Computed values

Formula  Symmetry  Method  Shear modulus [GPa]  Young's modulus [GPa]
Cr₇Rb₃O₁₂  C2/m  r2SCAN  65  165
Mg6Pd5HfBr36  C2  r2SCAN  6  16